| Formula | Space group | Method | Bulk modulus B [GPa] |
|---|---|---|---|
| Hg3SeTe2 | I-4m2 | PBEsol | 45 |